First-principles data

1. AuFePd$_{3}$(001) (C2/c), 9.0 Å slab: hybrid DFT (HSE06) magnetic moment 0.81 μB per atom
2. paramontroseite vanadium dioxide(100), 13.9 Å slab: DFT (r2SCAN) magnetic moment 0.33 μB per atom
3. Co$_{5}$Cu (P-6m2): hybrid DFT (HSE06) (remark: doubtful: the run may have ended in a false, metastable or unconverged electronic or spin state) magnetic moment 1.60 μB per atom
4. GdLiS$_{2}$ (R-3m): DFT (r2SCAN) magnetic moment 1.75 μB per atom
5. AlCoGe (P4/nmm): rVV10+SOC magnetic moment 0.15 μB per atom
6. Co$_{2}$NiW (I-4m2): optPBE-vdW magnetic moment 0.25 μB per atom
7. AlMn$_{2}$O$_{6}$ (P-31m): hybrid DFT (HSE06) magnetic moment 0.56 μB per atom
8. Mn5CuGe2 (Amm2): DFT (r2SCAN) magnetic moment 1.71 μB per atom
9. Al$_{5}$Co$_{6}$Nb(010) (Cmmm), 18.3 Å slab: hybrid DFT (HSE06) magnetic moment 0.37 μB per atom
10. ScHfRuCo (P4mm), (110) surface, 8.9 Å film: DFT-PBEsol magnetic moment 0.00 μB per atom
11. CrLaS$_{3}$(001) (Pnma), 19.4 Å slab: GAM magnetic moment 0.60 μB per atom
12. Ba$_{2}$MnSi$_{3}$ (Fmmm): r2SCAN+rVV10 magnetic moment 0.69 μB per atom
13. CrF$_{6}$La (Fm-3m): DFT (r2SCAN) magnetic moment 0.38 μB per atom
14. Co$_{2}$RhSc$_{3}$ (P4/mmm): hybrid DFT (HSE06) magnetic moment 0.08 μB per atom
15. Mn3Si (Fm-3m): MS1 magnetic moment 0.75 μB per atom
16. O$_{3}$VY (Pnma): HSE12s magnetic moment 0.40 μB per atom